Within RPBE on rescaled r2SCAN geometries, interstitial O paired with F sitting off-centre in the Al vacancy in aluminum (Fm-3m) (108-site supercell, F–O distance 3.21 Å, no shared host neighbors, F coordinated by 3 Al and O by 3 Al) (remark: not checked against measurements; may include binding to the vacancy beside F; the interaction reaches far, so further shells and periodic images may matter) is found to have a binding energy of the complex (positive if association is favoured) of 0.225 eV.

The H-N pair (interstitial H and interstitial N) in Rh (Fm-3m) (108-site supercell, 4.66 Å apart, sharing no host neighbours, H beside 6 Rh, N beside 6 Rh) was studied in PBEsol on rescaled r2SCAN geometries (remark: not checked against measurements), where its binding energy of the complex (positive if association is favoured) equals -0.016 eV.

Within RPBE on r2SCAN+rVV10 geometries, single cadmium adatom on suspended monolayer TiS<sub>2</sub> (1T polytype) without defects (remark: the same calculation in r2SCAN+rVV10 missed its lab check) is found to have an E<sub>bind</sub> at the most favourable binding site, free-atom reference, positive when bound of -0.13 eV and a transition-state energy for penetration relative to the free atom of 3.27 eV.

The C-P pair (interstitial C and P on Ru's site) in Ru (P63/mmc) (96-site supercell, 1.74 Å apart, sharing no host neighbours, C beside 4 Ru) was studied in PBEsol on rescaled r2SCAN geometries (remark: not checked against measurements; the interaction reaches far, so further shells and periodic images may matter), where its binding energy of the complex (positive if association is favoured) equals 0.313 eV.

Within RPBE on r2SCAN+rVV10 geometries, one Y atom on free-standing monolayer 1H-MoSe2 with a vacancy of one Mo and three of its Se neighbours (cut from the upper face) (remark: the same calculation in r2SCAN+rVV10 missed its lab check) is found to have an E<sub>bind</sub> at the most favourable binding site, free-atom reference, positive when bound of 5.97 eV, a transition-state energy for penetration relative to the free atom of -5.12 eV, an energy change from an adatom on the pristine sheet to the most stable site of -4.58 eV and an energy at the through-sheet saddle point with respect to an adatom on the defect-free sheet of -3.72 eV.

V adatom on free-standing graphene with a F-passivated six-atom pore (one ring missing), one F on each of the 6 rim atoms was studied in RPBE on r2SCAN+rVV10 geometries (remark: the same calculation in r2SCAN+rVV10 missed its lab check; a lower state that displaces an atom of the sheet isn't counted), where its E<sub>bind</sub> at the most favourable binding site, free-atom reference, positive when bound equals 0.49 eV and its energy change from an adatom on the pristine sheet to the most stable site equals 0.17 eV.

Within r2SCAN+rVV10, one aluminum atom on an unsupported 1H-MoS<sub>2</sub> monolayer with two neighbouring columns of sulfur removed (remark: this method missed its lab check; at its deepest site the atom has taken the place of one Mo, which it pushed off) is found to have an E<sub>bind</sub> at the most favourable binding site, free-atom reference, positive when bound of 3.31 eV, an adsorption energy at the most stable site relative to bulk Al, negative if more stable than the bulk of 0.42 eV and an energy change from an adatom on the pristine sheet to the most stable site of -1.74 eV.

Within RPBE on r2SCAN+rVV10 geometries, one Ag atom on defect-free freestanding single-layer InSe (remark: the same calculation in r2SCAN+rVV10 missed its lab check) is found to have an E<sub>bind</sub> at the most favourable binding site, free-atom reference, positive when bound of -0.12 eV.

Within PBEsol on rescaled r2SCAN geometries, the substitutional Mn-Mn pair on Mo sites in molybdenum (Im-3m) (108-site cell, d = 4.48 Å (sites 4.46 Å apart), 2 host neighbours in common, FM-aligned moments) (remark: the same calculation in r2SCAN missed its lab check on indium's pairs in Cu and Ag; the functionals find different magnetic states) is found to have a binding energy of the complex (positive if association is favoured) of -0.015 eV.

an isolated Ta adatom on free-standing 1H-phase monolayer MoS<sub>2</sub> with one S vacancy in the top surface, strained biaxially by +4% (tensile) was studied in HSE06+rVV10 on r2SCAN+rVV10 geometries (remark: the same calculation in r2SCAN+rVV10 missed its lab check), where its E<sub>bind</sub> at the most favourable binding site, free-atom reference, positive when bound equals 7.37 eV, its transition-state energy for penetration relative to the free atom equals -5.36 eV, its energy change from an adatom on the pristine sheet to the most stable site equals -3.85 eV and its energy at the through-sheet saddle point with respect to an adatom on the defect-free sheet equals -1.85 eV.

single Ga atom on freestanding 1T-PtSe<sub>2</sub> monolayer with two Se vacancies at nearest sites on opposite faces was studied in RPBE on r2SCAN+rVV10 geometries (remark: the same calculation in r2SCAN+rVV10 missed its lab check; may not be converged), where its E<sub>bind</sub> at the most favourable binding site, free-atom reference, positive when bound equals 2.90 eV, its transition-state energy for penetration relative to the free atom equals -2.03 eV, its energy change from an adatom on the pristine sheet to the most stable site equals -1.69 eV and its energy at the through-sheet saddle point with respect to an adatom on the defect-free sheet equals -0.83 eV.

Within HSE06+rVV10 on r2SCAN+rVV10 geometries, Re single atom + 21.8° 5/7 tilt GB (N-N bonds) in free-standing h-BN monolayer (remark: the same calculation in r2SCAN+rVV10 missed its lab check) is found to have an E<sub>bind</sub> at the most favourable binding site, free-atom reference, positive when bound of 1.47 eV and an energy change from an adatom on the pristine sheet to the most stable site of -1.26 eV.

The interstitial-interstitial N–O complex in cobalt (Fm-3m) (108-atom host supercell) was studied in DFT (r2SCAN) (remark: not checked against measurements; r2SCAN overstates cobalt's moment), where its binding energy (most stable structure identified, positive for attraction and negative for repulsion) equals 0.165 eV.

Within rev-vdW-DF2 on r2SCAN+rVV10 geometries, single Ca atom on freestanding 1T-SnS<sub>2</sub> monolayer with two S vacancies at nearest sites on opposite faces (remark: the same calculation in r2SCAN+rVV10 missed its lab check) is found to have an E<sub>bind</sub> at the most favourable binding site, free-atom reference, positive when bound of 4.53 eV and an energy change from an adatom on the pristine sheet to the most stable site of -0.63 eV.

one N atom on free-standing monolayer h-BN with a single B vacancy whose 3 rim atoms are replaced by O was studied in r2SCAN+rVV10 (remark: barely checked against measurements; a lower state that displaces an atom of the sheet isn't counted), where its E<sub>ads</sub> at the preferred site (vs. isolated atom, > 0 if bound) equals 0.43 eV.

The Ru-O pair (Ru on Ir's site and O off-centre on a vacant Ir site) in Ir (Fm-3m) (108-site supercell, 2.96 Å apart, on lattice sites 2.72 Å apart, sharing 1 host neighbour, O beside 3 Ir) was studied in DFT (r2SCAN) (remark: this method missed its lab check on indium's pairs in Cu and Ag; may include binding to the vacancy beside O), where its binding energy of the complex (positive if association is favoured) equals -0.111 eV.

one S atom on suspended monolayer hexagonal BN with a single B vacancy, its 3 rim atoms substituted with O was studied in HSE06-D3(BJ) on r2SCAN+rVV10 geometries (remark: barely checked against measurements), where its E<sub>ads</sub> at the preferred site (vs. isolated atom, > 0 if bound) equals 0.83 eV and its deepest-site energy with respect to the adsorbed atom on the undefected layer equals -0.05 eV.

one F atom on free-standing monolayer h-BN with a 21.8° tilt boundary of pentagons and heptagons, with B-B bonds (the relaxed defect's two sides differ, and one is called the upper) was studied in HSE06-D3(BJ) on r2SCAN+rVV10 geometries (remark: barely checked against measurements), where its E<sub>ads</sub> at the preferred site (vs. isolated atom, > 0 if bound) equals 3.11 eV, its formation energy at the deepest site with ½ F<sub>2</sub> as reference equals -2.35 eV and its deepest-site energy with respect to the adsorbed atom on the undefected layer equals -2.02 eV.

Within RPBE on r2SCAN+rVV10 geometries, Ca adatom on free-standing graphene with a F-passivated six-atom pore (one ring missing), one F on each of the 6 rim atoms (remark: the same calculation in r2SCAN+rVV10 missed its lab check; a lower state that displaces an atom of the sheet isn't counted) is found to have an E<sub>bind</sub> at the most favourable binding site, free-atom reference, positive when bound of 1.00 eV and an energy change from an adatom on the pristine sheet to the most stable site of -0.64 eV.

Within rev-vdW-DF2 on r2SCAN+rVV10 geometries, Nb single atom + 2 V_S (adjacent, both top layer) in free-standing 1H-WS<sub>2</sub> monolayer (remark: the same calculation in r2SCAN+rVV10 missed its lab check) is found to have an E<sub>bind</sub> at the most favourable binding site, free-atom reference, positive when bound of 6.22 eV, a transition-state energy for penetration relative to the free atom of -2.16 eV, an energy change from an adatom on the pristine sheet to the most stable site of -3.80 eV and an energy at the through-sheet saddle point with respect to an adatom on the defect-free sheet of 0.26 eV.

lone rhenium atom on a free-standing one-layer 1T-HfSe<sub>2</sub> membrane with one missing Se atom in the top face was studied in HSE06+rVV10 on r2SCAN+rVV10 geometries (remark: the same calculation in r2SCAN+rVV10 missed its lab check), where its E<sub>bind</sub> at the most favourable binding site, free-atom reference, positive when bound equals 4.59 eV, its transition-state energy for penetration relative to the free atom equals -2.97 eV, its energy change from an adatom on the pristine sheet to the most stable site equals -1.21 eV and its energy at the through-sheet saddle point with respect to an adatom on the defect-free sheet equals 0.41 eV.

A pair of substitutional Zn and Cl atoms on the Cu sublattice of copper (Fm-3m) (separated by 2.87 Å, their lattice sites by 2.53 Å, 4 host atoms adjacent to both, 108-site supercell) was studied in DFT (r2SCAN) (remark: this method missed its lab check on indium's pairs in Cu and Ag), where its binding energy of the complex (positive if association is favoured) equals 0.003 eV.